We ran DFT (r2SCAN) on Ba11Ir4O24 [I41/a] and found that its mean Bader basin volume (Ba) is 22.9 Å³, its mean Bader basin volume (Ir) is 10.3 Å³ and its mean Bader basin volume (O) is 14.0 Å³.
When HoPm3Rb4S8 [R-3m] is calculated with r²SCAN+rVV10 shifted to the HSE06 gap, the refractive index at long wavelengths is 2.16, the electronic permittivity is 4.67, the refractive index at 589 nm is 2.27, the birefringence at long wavelengths is 0.100, the birefringence at 589 nm is 0.127 and the Abbe number is 14.
When InZn2AgSr [Imm2] is calculated with DFT (r2SCAN), the plasma frequency is 5.83 eV, the rms Fermi velocity is 7.83 ×10⁵ m/s, the resistivity times mean free path is 12.1 ×10⁻¹⁶ Ω m², the lowest plasma frequency is 5.26 eV, the highest plasma frequency is 6.10 eV and the resistivity times mean free path along best axis is 10.5 ×10⁻¹⁶ Ω m².
When IrCoTiZr [F-43m] is calculated with DFT (r2SCAN), the magnetisation is 0.32 T and the spin polarisation at Fermi level is 59 %.
When Fe3Si (triiron silicide) [I4/mmm] is calculated with DFT (r2SCAN), the unscreened plasma energy of free electrons is 4.08 eV, the least unscreened plasma energy over polarisations is 3.39 eV, the lowest plasmon is 19.53 eV, the plasmonic quality −ε1/ε2 at 633 nm is 0.37, the sunlight absorbed by an opaque piece is 36 % and the daylight through a 10 nm film is 21 %.
We ran DFT (r2SCAN) on Cu2Ca3O4Cl2 [I4/mmm] and found that its magnetic moment is 0.0 μB/atom.
We ran r²SCAN+rVV10 shifted to the HSE06 gap on LiRbSe [P4/nmm] and found that its refractive index at long wavelengths is 1.99, its electronic permittivity is 3.95, its refractive index at 589 nm is 2.07, its birefringence at long wavelengths is 0.006, its birefringence at 589 nm is 0.008 and its Abbe number is 16.
When CaGe [Cmcm] is calculated with DFT (r2SCAN), the absorption of a small sphere in water (400 to 700 nm) is 10 μm²/μm³ and the absorption of a small sphere in water (700 to 1350 nm) is 6.2 μm²/μm³.
We ran DFT (r2SCAN) on CaAgNa2F6 [P1] and found that its hole mass (at 5° from the normal to the ac plane) is 5.3 m_e.
We ran r²SCAN+rVV10 on C9H14N4O4 [P21] and found that its electrons per atom (filled shells, C 2p) is 2.6, its band centre from the valence band top (filled shells, C 2p) is -5.17 eV, its electrons per atom (filled shells, H 1s) is 0.6, its band centre from the valence band top (filled shells, H 1s) is -5.34 eV, its electrons per atom (filled shells, O 2p) is 4.7 and its band centre from the valence band top (filled shells, O 2p) is -3.12 eV.
When Na2PaPuS4 [P2/m] is calculated with DFT (r2SCAN), the formation energy is -1.8 eV/atom.
We ran DFT (r2SCAN) on Pt2ZrGa [P63/mmc] and found that its absorption of a small sphere in water (400 to 700 nm) is 9.0 μm²/μm³ and its absorption of a small sphere in water (700 to 1350 nm) is 6.9 μm²/μm³.
We ran DFT (r2SCAN) on Zn13Mg [Fm-3c] and found that its reflectance (450 nm) is 78 %, its reflectance (550 nm) is 80 %, its reflectance (633 nm) is 77 % and its reflectance (650 nm) is 76 %.
When MnCoCa3O6 [C2/c] is calculated with r²SCAN+U, the electron effective mass is 5.00 m_e.
We ran DFT (r2SCAN) on NpSr2O2N2 [I4/mmm] and found that its distance to the next valence band of its spin is 0.37 eV.
We ran r²SCAN+U shifted to the HSE06 gap on GaUCl5 [C2/c] and found that its refractive index at 589 nm (at 9° from c) is 1.80, its refractive index at 589 nm (along b) is 1.88 and its refractive index at 589 nm (nearly perpendicular to the bc plane) is 1.92.
We ran DFT (r2SCAN) on TaSi [Immm] and found that its bulk modulus is 191 GPa.
When AgNdSrS3 [C2/m] is calculated with DFT (r2SCAN), the hole mass (along b) is 0.34 m_e, the hole mass (along c) is 0.71 m_e and the hole mass (normal to the bc plane) is 30 m_e.
When AuCdNaTe2 [Pccm] is calculated with r²SCAN+rVV10, the energy above hull is 42 meV/atom, the cohesive energy is 2.78 eV/atom, the density is 6.58 g/cm³ and the formation energy with spin-orbit coupling is -0.508 eV/atom.
When ZnMg2LaP3 [P63/mmc] is calculated with DFT (r2SCAN), the bulk modulus is 68 GPa.
We ran hybrid DFT (HSE06) on Pt3As2 [Ibam] and found that its calculated band gap is 0.0 eV.
We ran DFT (r2SCAN) on Rh2Ca3Ge4 [C2/m] and found that its formation energy is -0.8 eV/atom.
When ErDyLi2S4 [P2/m] is calculated with DFT (r2SCAN), the electron mass (at 7° from c) is 0.45 m_e, the electron mass (along b) is 0.46 m_e and the electron mass (at 7° from the normal to the bc plane) is 0.58 m_e.
When Al2GaMg6 [C2/c] is calculated with DFT (r2SCAN), the mean Bader basin volume (Mg) is 11.7 Å³, the mean Bader basin volume (Ga) is 46.1 Å³ and the mean Bader basin volume (Al) is 34.2 Å³.